DFT results

amorphous HfO2 surface bearing 6.7 OH groups per nm², reaction O-H* + SiMe2(nOct)(NMe2) → O-SiMe2(nOct)* + HNMe2 (SiMe2(nOct)(NMe2) = (dimethylamino)dimethyl(octyl)silane), 2.39 nm² supercell by ωB97M-V//r²SCAN+rVV10 (remark: r2SCAN+rVV10 missed its lab check on barriers; a lower path may exist; one patch of a glass that a learned potential made) → transition-state energy (relative to the separated reactants) -0.36 eV
TiN(111), with a full layer of O in the places of the next N, and H on one O in three, carrying the product of O-H* + Ru(dmbd)(CO)3 → O-Ru(CO)3(dmbd·H)*, reaction Ru(CO)3(dmbd·H)* + H2 → RuH(CO)3(dmbd·H)* + H* (with that H on an atom that held the fragment), 0.93 nm² supercell by rev-vdW-DF2//r²SCAN+rVV10 (remark: not checked against measurements) → transition-state energy (relative to the separated reactants) 0.01 eV, reaction energy (from the separated reactants to the adsorbed products) -0.36 eV